Task: estimate the DFT (r2SCAN) result for SnSc6As2Te3 (#12).
Answer: real part of the dielectric function at 633 nm 5.2 and imaginary part of the dielectric constant at a wavelength of 633 nm 11

Task: estimate the DFT (r2SCAN) result for Hf6ZnAl (P4/mmm).
Answer: real part of the dielectric function at 633 nm -2.8 and imaginary part of the dielectric constant at a wavelength of 633 nm 25

Q: What does DFT (r2SCAN) give for InAu8Ge2 (#12)?
A: The real part of the dielectric function at 633 nm is -17 and the imaginary part of the dielectric constant at a wavelength of 633 nm is 22.

Task: estimate the DFT (r2SCAN) result for BaPt3Ga5 (Cmcm).
Answer: real part of the dielectric function at 633 nm -7.2 and imaginary part of the dielectric constant at a wavelength of 633 nm 13

Task: estimate the DFT (r2SCAN) result for CuNiTe (F-43m).
Answer: real part of the dielectric function at 633 nm 6.3 and imaginary part of the dielectric constant at a wavelength of 633 nm 8.1

Task: estimate the DFT (r2SCAN) result for YSc2N (R-3m).
Answer: real part of the dielectric function at 633 nm -3.4 and imaginary part of the dielectric constant at a wavelength of 633 nm 11

Q: What does DFT (r2SCAN) give for Ga9Zn2Ca3 (#71)?
A: The real part of the dielectric function at 633 nm is 0.32 and the imaginary part of the dielectric constant at a wavelength of 633 nm is 30.

Task: estimate the DFT (r2SCAN) result for Co4FeSc (#216).
Answer: real part of the dielectric function at 633 nm -8.7 and imaginary part of the dielectric constant at a wavelength of 633 nm 22

Task: estimate the DFT (r2SCAN) result for V8Mo4Cr (C2/m).
Answer: real part of the dielectric function at 633 nm -1.5 and imaginary part of the dielectric constant at a wavelength of 633 nm 29

Q: What does DFT (r2SCAN) give for NiTi10Sb5 (#97)?
A: The real part of the dielectric function at 633 nm is 0.97 and the imaginary part of the dielectric constant at a wavelength of 633 nm is 14.

Task: estimate the r2SCAN+rVV10 result for Ti2SbSe6 (#12).
Answer: real part of the dielectric function at 633 nm 5.1 and imaginary part of the dielectric constant at a wavelength of 633 nm 7.7

Q: What does DFT (r2SCAN) give for Ga2TiSc (#123)?
A: The real part of the dielectric function at 633 nm is 4.4 and the imaginary part of the dielectric constant at a wavelength of 633 nm is 19.

Task: estimate the DFT (r2SCAN) result for Au10Pt2La (#69).
Answer: real part of the dielectric function at 633 nm -4.3 and imaginary part of the dielectric constant at a wavelength of 633 nm 19

Task: estimate the DFT (r2SCAN) result for Rh5Hf2Sb (#55).
Answer: real part of the dielectric function at 633 nm 12 and imaginary part of the dielectric constant at a wavelength of 633 nm 28

Q: What does DFT (r2SCAN) give for Y3Rh4As4 (Immm)?
A: The real part of the dielectric function at 633 nm is 7.6 and the imaginary part of the dielectric constant at a wavelength of 633 nm is 17.

Q: What does DFT (r2SCAN) give for Co3CaGe2 (#191)?
A: The real part of the dielectric function at 633 nm is -1.3 and the imaginary part of the dielectric constant at a wavelength of 633 nm is 14.

Q: What does DFT (r2SCAN) give for Ga3Sm5 (#130)?
A: The real part of the dielectric function at 633 nm is -6.7 and the imaginary part of the dielectric constant at a wavelength of 633 nm is 14.

Task: estimate the DFT (r2SCAN) result for Al10Pd2Ca (#63).
Answer: real part of the dielectric function at 633 nm -16 and imaginary part of the dielectric constant at a wavelength of 633 nm 33

Q: What does DFT (r2SCAN) give for BiHf2P (#194)?
A: The real part of the dielectric function at 633 nm is 4.6 and the imaginary part of the dielectric constant at a wavelength of 633 nm is 16.

Q: What does DFT (r2SCAN) give for GaIr2Ni5 (#69)?
A: The real part of the dielectric function at 633 nm is -11 and the imaginary part of the dielectric constant at a wavelength of 633 nm is 27.

Task: estimate the DFT (r2SCAN) result for Cu2AuGe (Pnma).
Answer: real part of the dielectric function at 633 nm -12 and imaginary part of the dielectric constant at a wavelength of 633 nm 21

Task: estimate the DFT (r2SCAN) result for PtMgBaGe2 (#119).
Answer: real part of the dielectric function at 633 nm 4.9 and imaginary part of the dielectric constant at a wavelength of 633 nm 16

Task: estimate the DFT (r2SCAN) result for Nb2VIn (P4/mmm).
Answer: real part of the dielectric function at 633 nm 6.6 and imaginary part of the dielectric constant at a wavelength of 633 nm 29

Q: What does DFT (r2SCAN) give for GaZn7Cu5 (#44)?
A: The real part of the dielectric function at 633 nm is -31 and the imaginary part of the dielectric constant at a wavelength of 633 nm is 27.

Task: estimate the DFT (r2SCAN) result for In3Pd3Mg (#166).
Answer: real part of the dielectric function at 633 nm -6.3 and imaginary part of the dielectric constant at a wavelength of 633 nm 6.5

Q: What does DFT (r2SCAN) give for Ga5CuRh6 (#65)?
A: The real part of the dielectric function at 633 nm is 2.9 and the imaginary part of the dielectric constant at a wavelength of 633 nm is 19.

Task: estimate the DFT (r2SCAN) result for Sc3Mg (Immm).
Answer: real part of the dielectric function at 633 nm -7.1 and imaginary part of the dielectric constant at a wavelength of 633 nm 18

Task: estimate the r2SCAN+rVV10 result for Zr2SbSe6 (#12).
Answer: real part of the dielectric function at 633 nm 5.2 and imaginary part of the dielectric constant at a wavelength of 633 nm 7.2

Task: estimate the DFT (r2SCAN) result for AlCuTm (#189).
Answer: real part of the dielectric function at 633 nm -2.0 and imaginary part of the dielectric constant at a wavelength of 633 nm 18

Q: What does DFT (r2SCAN) give for Al7Cu2YLa2 (#166)?
A: The real part of the dielectric function at 633 nm is -2.1 and the imaginary part of the dielectric constant at a wavelength of 633 nm is 34.

Task: estimate the r2SCAN+rVV10 result for La4Sr2As3O2 (#139).
Answer: real part of the dielectric function at 633 nm 5.4 and imaginary part of the dielectric constant at a wavelength of 633 nm 5.0

Task: estimate the r2SCAN+rVV10 result for Hf2SbSe6 (#12).
Answer: real part of the dielectric function at 633 nm 8.0 and imaginary part of the dielectric constant at a wavelength of 633 nm 8.6